Cd2SeTe (space group P-4m2) by GGA-PBEsol → K0 46 GPa
In2Al2NP3 (space group P3m1) by GFN1-xTB (tight binding) (remark: doubtful: the cell is unstable against strain in DFT) → K0 69 GPa
Al1 C1 Hf2 (space group P63/mmc), in the Ta2AlC lattice by PET-MAD-S 1.6 (machine-learned potential) → K0 217 GPa
MgSc2SiO6 (space group R-3) by MACE-MPA-0 (machine-learned potential) → K0 142 GPa
RhNi3Al4 (space group P4/mmm) by GGA-PBEsol → K0 182 GPa
Mn1 Ni4 Pd2 Pt1 (space group P4/mmm) by GGA-PBEsol → K0 202 GPa
Cd3Pb3Se2Te4 (space group Cm) by MACE-MPA-0 (machine-learned potential) → K0 17 GPa
Li5 Mn1 Pt6 (space group Immm) by r²SCAN (remark: not the ground state) → K0 112 GPa
Cd2 Hg2 Se1 Te3 (space group P3m1) by Stillinger-Weber (force field) → K0 45 GPa
ZnHfF6 (space group P-31c) by SevenNet-0 (machine-learned potential) → K0 28 GPa
Ge1 Zr3 (space group Pm-3n), in the Nb3Ge lattice by PET-OMat-S (machine-learned potential) → K0 187 GPa
Cd3HgS3Se (space group Amm2) by GGA-PBEsol → K0 59 GPa